Simulation summary

At the HISS level, a regular Si-Si bond with added 2 H near the interface of SiO2 on relaxed Si0.5Ge0.5(001) (z = 0.7 Å into Si0.5Ge0.5, with z = 0 at interface 2) (remark: one site in one model; one charge is only metastable; the same calculation in HSE06 missed its lab check) shows a transition level above valence band of Si0.5Ge0.5 (+1/0) of -2.30 eV.